Computed values

TlCrSnS4 in Pm by r2SCAN+rVV10 → mean atomic spin moment of chromium including its induced spin density 3 μB
SrAu₄Zn₂ in I4/mmm by r²SCAN → electronic density of states at the Fermi level N(E_F) 0.25 per eV per atom